Calculated properties

At the PBE+D3(BJ) level, VNb<sub>2</sub>TaO<sub>10</sub> (Pm, #6) (uniaxial [100] strain of -0.75%) (remark: doubtful) shows a directional harmonic mean hole mass ⟨1/m<sub>h</sub>*⟩⁻¹ of 2.279 m_0.
According to vdW-DF-C09, Sr2SnGeF8 (P4mm) (on the lattice of Ba2SnGeF8) has a directional harmonic mean hole mass ⟨1/m<sub>h</sub>*⟩⁻¹ of 4.667 m_0.
At the PBE level, KCsF<sub>2</sub> (P4/mmm, #123) (remark: doubtful) shows a directional harmonic mean hole mass ⟨1/m<sub>h</sub>*⟩⁻¹ of 1.787 m_0.
At the PBE level, Al<sub>5</sub>GaP<sub>5</sub>N (Cm, #8) (remark: doubtful) shows a directional harmonic mean hole mass ⟨1/m<sub>h</sub>*⟩⁻¹ of 0.338 m_0.
At the LDA level, natrite (sodium carbonate) (biaxially strained by +3% in the (001) plane) (remark: doubtful) shows a directional harmonic mean hole mass ⟨1/m<sub>h</sub>*⟩⁻¹ of 3.468 m_0.
According to PW91, a 2D sheet of tin disulfide has a directional harmonic mean hole mass ⟨1/m<sub>h</sub>*⟩⁻¹ of 0.475 m_0.
According to PBE+D3(BJ), Sb<sub>4</sub>S<sub>3</sub>Se<sub>3</sub> (P2<sub>1</sub>/m, #11) has a directional harmonic mean hole mass ⟨1/m<sub>h</sub>*⟩⁻¹ of 0.501 m_0.
According to LDA (VWN), CuLiS (P6<sub>3</sub>/mmc, #194) (biaxially strained by +1% in the (0001) plane) has a directional harmonic mean hole mass ⟨1/m<sub>h</sub>*⟩⁻¹ of 0.257 m_0.
According to rev-vdW-DF2, Ge<sub>4</sub>SSe<sub>3</sub> (Cm, #8) has a directional harmonic mean hole mass ⟨1/m<sub>h</sub>*⟩⁻¹ of 0.414 m_0 and an energy relative to the Pm ordering of -0.656 meV atom⁻¹.
At the vdW-DF level, Zn<sub>2</sub>MgO<sub>3</sub> (Imm2, #44) (uniaxial [010] strain of +1%) shows a directional harmonic mean hole mass ⟨1/m<sub>h</sub>*⟩⁻¹ of 0.744 m_0.
According to r²SCAN, magnesium oxide (Fm-3m, #225) (pressure: 1.5 GPa) has a directional harmonic mean hole mass ⟨1/m<sub>h</sub>*⟩⁻¹ of 0.896 m_0 and a T<sub>m</sub> of 3259 K. Measurements on MgO (periclase, Fm-3m) at ambient pressure find a melting point of 2850 °C.
At the PBEsol level, Ge<sub>2</sub>SiN<sub>4</sub> (Imma, #74) (remark: doubtful) shows a directional harmonic mean hole mass ⟨1/m<sub>h</sub>*⟩⁻¹ of 0.921 m_0.
At the WC level, titanium orthosilicate (P-42<sub>1</sub>m, #113) shows a directional harmonic mean hole mass ⟨1/m<sub>h</sub>*⟩⁻¹ of 1.921 m_0.
At the PBEsol level, AlGa<sub>3</sub>As<sub>4</sub> (Pmm2, #25) shows a directional harmonic mean hole mass ⟨1/m<sub>h</sub>*⟩⁻¹ of 0.113 m_0.
According to PBEsol+D3(BJ)-ATM, GeSiC<sub>2</sub> (P-6m2, #187) (uniaxial [0001] strain of -1%) has a directional harmonic mean hole mass ⟨1/m<sub>h</sub>*⟩⁻¹ of 0.495 m_0.
According to PBE, CuLiO (I4/mmm, #139) ([110], [001] shear strain component = +2.25%) has a directional harmonic mean hole mass ⟨1/m<sub>h</sub>*⟩⁻¹ of 3.129 m_0, a total energy per atom referenced to zero strain of 0.439 meV atom⁻¹ and a shearing stress (τ) of 0.523 GPa.
At the PBE level, Sn<sub>3</sub>HfO<sub>8</sub> (C2/m, #12) (lattice parameters set to HfTi<sub>3</sub>O<sub>8</sub> values) shows a directional harmonic mean hole mass ⟨1/m<sub>h</sub>*⟩⁻¹ of 2.123 m_0.
According to PW91, GeSiS<sub>2</sub>Se<sub>2</sub> (C2, #5) (remark: doubtful) has a directional harmonic mean hole mass ⟨1/m<sub>h</sub>*⟩⁻¹ of 1.060 m_0.
At the LDA level, wurtzite aluminum antimonide (biaxially strained by +1.5% in the (0001) plane) shows a directional harmonic mean hole mass ⟨1/m<sub>h</sub>*⟩⁻¹ of 0.186 m_0, a total energy per atom referenced to zero strain of 4.763 meV atom⁻¹ and a mean in-plane normal stress in the tension-positive convention of 1.775 GPa. When unstrained AlSb (F-43m) is measured, the hole mass is 0.39 m_e.
According to LDA+U, delafossite TaAgN<sub>2</sub> has a directional harmonic mean hole mass ⟨1/m<sub>h</sub>*⟩⁻¹ of 0.317 m_0.
At the PBE level, HfMgSi<sub>2</sub>O<sub>7</sub> (C2, #5) (biaxially strained by +2.4% in the (010) plane) shows a directional harmonic mean hole mass ⟨1/m<sub>h</sub>*⟩⁻¹ of 2.526 m_0, a total energy per atom referenced to zero strain of 9.852 meV atom⁻¹ and a mean in-plane normal stress in the tension-positive convention of 5.517 GPa.
At the PBEsol level, tetragonal zirconium oxysulfide shows a directional harmonic mean hole mass ⟨1/m<sub>h</sub>*⟩⁻¹ of 0.456 m_0.
According to PBEsol, KCaZrTaO6 (F-43m) (remark: doubtful) has a directional harmonic mean hole mass ⟨1/m<sub>h</sub>*⟩⁻¹ of 1.380 m_0.
According to rev-vdW-DF2, zirconium tetrabromide (P2/c, #13) (remark: doubtful) has a directional harmonic mean hole mass ⟨1/m<sub>h</sub>*⟩⁻¹ of 1.127 m_0.
According to PBE+D3(BJ), Ga<sub>3</sub>InSe<sub>4</sub> (P3m1, #156) (biaxially strained by -1.5% in the (0001) plane) has a directional harmonic mean hole mass ⟨1/m<sub>h</sub>*⟩⁻¹ of 0.228 m_0, a total energy per atom referenced to zero strain of 3.912 meV atom⁻¹ and a mean in-plane normal stress in the tension-positive convention of -1.599 GPa.
According to rev-vdW-DF2, GeSi3O8 (C2) (+2% biaxial strain in the (001) plane, other dimensions held) has a directional harmonic mean hole mass ⟨1/m<sub>h</sub>*⟩⁻¹ of 2.187 m_0.
According to r²SCAN, ZrGeSi<sub>2</sub>O<sub>8</sub> (P3m1, #156) has a directional harmonic mean hole mass ⟨1/m<sub>h</sub>*⟩⁻¹ of 2.038 m_0.
According to SCAN, lithium indium diselenide (I4/mcm, #140) has a directional harmonic mean hole mass ⟨1/m<sub>h</sub>*⟩⁻¹ of 0.608 m_0.
According to PBEsol, HfSn<sub>2</sub>SiO<sub>8</sub> (P2, #3) (remark: doubtful) has a directional harmonic mean hole mass ⟨1/m<sub>h</sub>*⟩⁻¹ of 2.393 m_0.
According to PBEsol, double perovskite ZrLa<sub>2</sub>MgO<sub>6</sub> (uniaxial [100] strain of +1.5%) (remark: doubtful) has a directional harmonic mean hole mass ⟨1/m<sub>h</sub>*⟩⁻¹ of 1.652 m_0.
At the PBEsol level, NbBiK<sub>2</sub>O<sub>6</sub> (Fm-3m, #225) (remark: doubtful) shows a directional harmonic mean hole mass ⟨1/m<sub>h</sub>*⟩⁻¹ of 1.410 m_0.
At the PBEsol level, LiNbO3 (C2/m) (-0.8% uniaxial strain along [010]) (remark: doubtful) shows a directional harmonic mean hole mass ⟨1/m<sub>h</sub>*⟩⁻¹ of 1.490 m_0.